DFT results

r2SCAN predicts that ScHfNi2 [#38] has an absorption of a small sphere in water (400 to 700 nm) of 16 μm²/μm³ and an absorption of a small sphere in water (700 to 1350 nm) of 5.6 μm²/μm³.